compound & system & theory & remark & net spin magnetization integrated over the cell [Bohr magnetons] \\
\hline
matlockite-type BaFBr & neutral F vacancy (V_F), 24-atom supercell & HSE06@PBE & doubtful & 1 \\